DFT results

| crystal | case | theory | remark | incorporation energy E_inc, negative for favourable incorporation [eV] |
|---|---|---|---|---|
| unpassivated clean InAs(110) surface | reaction P (adatom) + As (top layer) → P (top layer) + As (adatom) (incorporation of an adatom), in-plane supercell area 1.57 nm² | RPBE//r²SCAN+rVV10 | not checked against measurements | -0.04 |
| clean GaAs(110) | reaction Mg (adatom) + Ga (top layer) → Mg (top layer) + Ga (adatom) (incorporation of an adatom), 1.35 nm² cell | RPBE//r²SCAN+rVV10 | not checked against measurements | -0.35 |